At the DFT (LDA) level, perovskite-type SrZrO₃ with 1 Zr and 1 vacancy, both on the Sr sublattice, per 8 formula units (lowest-energy supercell configuration found, free of stress, orthorhombic Pmm2, pseudocubic cell edges a ≤ b ≤ c) (remark: not checked against measurements; the cell is polar, so this may be a frozen ferroelectric's response; includes local shifts around the defects) shows an ionic dipole moment per unit volume from formal charges of 11.4 μC/cm².
According to DFT (PBEsol), CaTiO₃ in the perovskite structure with 1 Sr and 1 Zr substituting for Ca and Ti, respectively, per 8 f.u. (space group P1, single quasi-random configuration, relaxed stress-free cell, referred to pseudocubic axes a ≤ b ≤ c) (remark: not checked against measurements; the perovskite cell's tilts and polarity may come from its cation order; the cell is polar, so this may be a frozen ferroelectric's response; includes local shifts around the defects) has an ionic dipole moment per unit volume from formal charges of 8.4 μC/cm².